* Cs3KNa4Se4 (cesium potassium sodium selenide) (P-43m): HSE06 (remark: doubtful: it includes the strain energy of another functional's geometry) ΔH_mix relative to KNaSe (F-43m) and CsNaSe (F-43m) 6.189 meV per atom